Within r²SCAN+rVV10, adsorbed NF3 on amorphous InGaZnO4 at an OH coverage of 6.9 groups per nm² (adsorbed without dissociation, 0.86/nm²) (remark: one small patch, and a learned potential made the glass; the surface is metastable, as it has a lower form; at best metastable, as a reacted form is lower in r2SCAN+rVV10) is found to have a sum of the net atomic Bader charges over the adsorbate of -0.02 e and a ΔE_vac on adsorption of -0.04 eV. The reaction O-H* + HfCl4 → O-HfCl3* + HCl on hydroxylated m-ZrO2(-111) surface (4.5 bridging OH/nm²) (slab cell with a surface area of 1.33 nm²) was studied in HSE06-D3(BJ)//r²SCAN+rVV10 (remark: r2SCAN+rVV10 missed its lab check on barriers; a higher saddle may lie on the way; an unconfirmed saddle; includes a rearrangement of the surface; the saddle covers only part of the step; the saddle may be that of another motion), where its activation energy from the adsorbed state equals 1.07 eV. the combined attack of HF and H3O⁺ on an In(OH)2(H2O)-NHIn(OH)2(H2O) cluster representing InN with In–N bond rupture in aqueous medium (3 extra explicit H2O, [preassociated etchant] = 1 M, via initial coordination of the entering group to the metal) was studied in ωB97M-V/C-PCM//B3LYP-D4 (remark: this method missed its lab check; the metal has fewer neighbors than in many solids, so may react far more easily than its film; the metal may hold too few waters; ωB97M-V's barriers on metals are below measured ones; forms with a further bridge, which can be much lower, were left out), where its Gibbs free energy barrier at 25 °C (largest rise from the reactants or any preceding minimum) equals 76.1 kJ/mol and its log10 of the Eyring rate constant per bond (s⁻¹) at 25 °C and 1 M preassociated etchant equals -0.5. Within ωB97M-V//r²SCAN+rVV10, the reaction Ni* + 2 Cl* + 2 Hacac(g) → Ni(acac)2(g) + 2 HCl(g) at the added Ni atom (originally bonded to 4 Cl) on NiCl2(10-14) with one added NiCl2 unit (1.44 nm² cell) (remark: r2SCAN+rVV10 missed its lab check on which materials etch; another spin state is close in energy) is found to have an overall reaction energy per atom removed of 0.97 eV. The reaction [C2H3O2]* + Mo(MeCp)(CO)2(NO) → [C2H3O2]Mo(MeCp)(CO)(NO)* + CO (Mo(MeCp)(CO)2(NO) = dicarbonyl(methylcyclopentadienyl)(nitrosyl)molybdenum) at a full inhibitor layer of acetic acid (bound by AcOH + OH* → C2H3O2* + H2O; 5.4 per nm²), less one molecule per cell, on amorphous Al2O3 surface bearing 7.2 OH groups per nm² (slab cell with a surface area of 1.11 nm²) was studied in ωB97M-V//r²SCAN+rVV10 (remark: not checked against measurements; one patch of a glass that a learned potential made; the reference layer relaxed to a lower form; the slab has a lower form), where its final-state energy with products adsorbed, relative to reactants at infinite separation equals -0.04 eV and its overall reaction energy, separated reactants to separated products equals 0.22 eV. Within PBEsol with a finer k-mesh on r²SCAN+rVV10 geometries, the Al(111)/w-Al0.67Sc0.33N(0001)/Al(111) capacitor in short circuit (8 cation planes thick, ordered alloy with zigzag chains of the rarer cation, fcc Al strained to fit the film, abrupt single-domain model, with 1/3 N added for each outermost cation at its top interface, at the bottom electrode) (remark: the same calculation in r2SCAN+rVV10 missed its lab check; an electrode reconstructed; includes any change in the interface's bonding) is found to have a ferroelectric modulation of the electron barrier height (polarisation away from minus towards the electrode) of -0.22 eV. the dissociation of adsorbed Al(CH3) into adsorbed Al and CH3 on the Rh(111) surface was studied in rev-vdW-DF2 (remark: this method puts whole depositions too far uphill), where its surface reaction energy ΔE, each adsorbate in its own cell equals 0.56 eV. Within HSE06 on r²SCAN geometries, an O atom (bonded to 2 Ga and 1 Zn; to 1 In, 1 Ga and 2 Zn without the defect; 3.60 Å from the defect) at an O vacancy (charge 0; the missing O was bonded to 1 In and 2 Ga; nearest metals In at 1.1 Å, Ga at 1.5 Å, Ga at 3.2 Å, Ga at 3.3 Å and Ga at 3.4 Å) in amorphous In-Ga-Zn oxide (In:Ga:Zn = 1:4:1) (remark: such values missed their lab check; a learned potential made the glass; includes a lasting rearrangement of the glass; the sign means little, as η is near 1) is found to have a ¹⁷O C_Q of 5.75 MHz. Within r²SCAN on r²SCAN+rVV10 geometries, Zr substituting for Hf at the 180° domain wall on (100) in ferroelectric orthorhombic (Pca2_1) Hf0.5Zr0.5O2 (wall preserving the tetragonal pattern and polar-layer registry, alternating cation layers stacked along c, defect of charge 0 at (0, 0, 0) in the nonpolar parent cell, one per 51 Å² of wall, oxygen shifting only within its metal tetrahedron as the wall advances) (remark: not checked against measurements; the fixed cell favours places midway through a step; depends on the cell's width) is found to have an activation energy for the domain wall to step through the defect (easier direction) of 0.236 eV, an Ea for the wall step through the defect, harder direction of 0.237 eV, an overall activation energy for the domain wall to cross the defect, easier direction of 0.299 eV and an overall barrier to wall passage through the defect, higher-barrier direction of 0.302 eV. Sc3MgRu2 (P4/mmm, #123) was studied in r²SCAN (remark: not checked against measurements), where its ρ₀λ product along a (constant mean free path approximation) equals 12.8 ×10⁻¹⁶ Ω m², its product of bulk resistivity and electron mean free path for current along c, with constant mean free path equals 11.3 ×10⁻¹⁶ Ω m² and its (ρ₀λ)_avg, average over transport directions, constant mean free path equals 12.3 ×10⁻¹⁶ Ω m². As on Si's site next to B on Si's site in α-quartz SiO2 (P3221) (charge +1, spin 1/2, about C1 symmetry, nucleus: O with 1 B at 1.49 Å and 1 Si at 1.70 Å, with the most spin) was studied in DD-PBE0 on HSE06 geometries (remark: HSE06, which gave the structure, may spread the hole too far), where its ¹⁷O Fermi contact term equals -64.0 MHz, its ¹⁷O dipolar hyperfine coupling T (A∥ = a_iso + 2T) equals -103 MHz, its ¹⁷O quadrupole coupling constant equals 9.84 MHz and its spin density integrated over the atom's Voronoi cell equals 0.633 electrons. Mn at the Ga position (Mn_Ga) in zinc blende gallium arsenide (charge-state-specific ground-state geometry) was studied in HSE, where its triply degenerate eigenvalue of the elastic dipole tensor (q = -1, EF = Ev, > 0 for dilatation of the crystal) equals 2.2 eV. Within transition-state theory on r²SCAN+rVV10, the reaction [C4H9S]* + ZrCl4 → Cl* + [C4H9S]ZrCl3* at a full inhibitor layer of butanethiol (bound by BuSH → C4H9S* + ½ H2; 5.6 per nm²), less one molecule per cell, on bare TiN(100) (1.78 nm² cell, gas at 10 Pa) (remark: not checked against measurements; from a constrained structure, not a true saddle; the reference layer relaxed to a lower form; with estimated vibrations) is found to have a log10 of the fraction of impinging molecules that react at 250 °C of -12.5. Within harmonic transition-state theory on RPBE//rev-vdW-DF2, RhCl(PF3)2* dissociation to Rh(PF3)2* + Cl* on Si-terminated RhSi(011), a MnP-type structure indexed with b < a < c (remark: the barrier may be too low, as DFT didn't follow the whole path; it probably has a faster way to split) is found to have a log10 kf(200 °C) in s⁻¹ of 6.1, a log10 kf(300 °C) in s⁻¹ of 7.2, a log10 kf(400 °C) in s⁻¹ of 8.1, a log₁₀(k_−1/s⁻¹), reverse step, per site with θ = 1 for each reacting adsorbate, T = 300 °C of 3.8 and a log10 of the reactive sticking coefficient at 300 °C of 0.0. Within scalar-relativistic PBE0, the P + Ga system (two neutral atoms in free space) (lowest-lying state found, central collision (b = 0), energy in the centre-of-mass frame) (remark: not checked against measurements) is found to have a r_min at 1000 eV of 0.4841 Å and a r_min at 3000 eV of 0.322 Å. Within TASK, H_i close to the Ge(001)–GeO2 boundary (depth of 0.8 Å in amorphous GeO2 from interface 1, 1 O neighbor(s) in charge state +1, 1 O neighbor(s) in charge state -1) (remark: one site in one model; includes a wider rearrangement of the stack; the H stays a proton, with its electrons on the stack's own atoms; the same calculation in HSE06 missed its lab check) is found to have a defect level (+1/-1) above EV of germanium of 0.51 eV. a freestanding (110)-oriented HfO2 thin film 8 cation layers thick, cut from the ferroelectric orthorhombic Pca2_1 phase (polar c axis, 2×1 supercell, clean surfaces) was studied in r²SCAN+rVV10 (remark: not checked against measurements), where its mean cation Bader charge QB in cation layer 1 from the surface, averaged over the upper and lower faces equals 2.58 e, its mean cation Bader charge QB in cation layer 2 from the surface, averaged over the upper and lower faces equals 2.65 e, its mean cation Bader charge QB in cation layer 3 from the surface, averaged over the upper and lower faces equals 2.66 e and its mean cation Bader charge QB in cation layer 4 from the surface, averaged over the upper and lower faces equals 2.66 e. Within r²SCAN with semicore states, an O atom (bonded to 1 In, 1 Ga and 2 Zn at 1.90 to 2.26 Å) in amorphous indium gallium zinc oxide with an atomic ratio of In:Ga:Zn = 2:2:1 (defect-free, melt-quenched sample 1) (remark: such values missed their lab check; a learned potential made the glass; the sign means little, as η is near 1) is found to have a ¹⁷O C_Q of -2.28 MHz. the Σ11 (113)[1-10] symmetric tilt grain boundary in L12 Al3Sc was studied in RPBE (remark: not checked against measurements), where its ideal work of separation equals 2.17 J m⁻². the gas-phase dissociative ionization e⁻ + BuPO3H2 → CH3CH2CH2CH2PO2OH⁺ (rearranged) + H + 2 e⁻ (parent molecule: butylphosphonic acid) was studied in ωB97M-V//ωB97X-D3(BJ) (remark: not checked against measurements), where its thermodynamic threshold energy at 0 K equals 12.20 eV. a rutile TiO2 supercell (8 formula units) with 4 Al and 4 Ta substituting for Ti atoms (lowest-energy configuration found, zero stress, space group P-421m, axes of the ideal rutile cell with a ≤ b) was studied in GGA-PBEsol (remark: the same calculation in r2SCAN+rVV10 missed its lab check; undoped rutile TiO2 comes out much too soft), where its soft-mode wavenumber along a equals 124 cm-1, its soft-mode wavenumber along b equals 124 cm-1, its ω_soft (E ∥ c) equals 347 cm-1, its soft-mode share of the a-axis lattice permittivity equals 0.39, its soft-mode share of the b-axis lattice permittivity equals 0.39 and its fraction of the c-axis ionic permittivity due to the soft mode equals 0.76. Within PBE0-D3(BJ)//ωB97X-D3(BJ), the gas-phase dissociative ionization e⁻ + SiH3(OtBu) → SiH2(OtBu)⁺ + H + 2 e⁻ (remark: not checked against measurements) is found to have a thermodynamic threshold energy at 0 K of 10.44 eV. N_O-F complex near the a-Al2O3/a-InGaZnO4 interface (in the amorphous InGaZnO4, 2.5 Å away from interface 1) was studied in r²SCAN (remark: one site in one model; a metastable level in HSE06; the glass itself may hold the carrier; includes a wider rearrangement of the stack; the same calculation in HSE06 missed its lab check), where its (+1/0) charge transition level above the VBM of amorphous InGaZnO4 equals 1.51 eV. Within RPBE, rhodium-on-aluminum-site plus aluminum monovacancy pair in rhodium aluminide (Pm-3m, #221) (remark: not checked against measurements) is found to have a binding energy (isolated defects minus complex) for Al vacancy and Rh on Al's site of -0.18 eV.